{"formula": "BaLaIO6", "sg": "P312", "xc": "HSE06", "theoretical minimum vertical gap between the valence and conduction bands [eV]": 3.89, "theoretical E_gap with SO coupling [eV]": 3.89, "theoretical direct gap E_g,dir with spin-orbit coupling included [eV]": 3.89}
{"formula": "KUVO6", "sg": "P21/c", "xc": "r²SCAN", "K 3p PDOS per atom integrated over occupied states": 6.0, "mean energy of the filled potassium 3p states measured from the valence band edge [eV]": -11.16, "U 6d PDOS per atom integrated over occupied states": 1.7, "mean energy of the filled uranium 6d states measured from the valence band edge [eV]": -3.27, "U 5f PDOS per atom integrated over occupied states": 2.6, "mean energy of the filled uranium 5f states measured from the valence band edge [eV]": -1.70}
{"formula": "SrSc2Si3O10", "sg": "P21/m", "xc": "r2SCAN + spin-orbit coupling", "SOC-induced valence-band spin splitting [meV]": 0.00, "spin-splitting coefficient α_VB [eV Å]": 0.00, "CB spin splitting [meV]": 0.00, "spin-splitting coefficient α for conduction electrons [eV Å]": 0.00}
{"formula": "Sr2CuHfS5", "sg": "Cmc21", "xc": "HSE06", "theoretical E_gap [eV]": 0.00}